{"formula": "hafnium(IV) oxide", "sg": "Pca2₁", "case": "Sc_Hf, charge 0, spin 1/2, about C1 symmetry, nucleus: Hf with 7 O at 2.03 to 2.25 Å, 2.25 Å from the atom with the most spin", "xc": "PBEsol on HSE06 geometries", "remark": "a lower, rearranged state exists; the electron may be partly the host's own; the isotropic part lacks core polarization", "isotropic hyperfine coupling constant of ¹⁷⁷Hf [MHz]": -11.4, "¹⁷⁷Hf anisotropic hyperfine parameter b (A∥ = a + 2b) [MHz]": -0.36}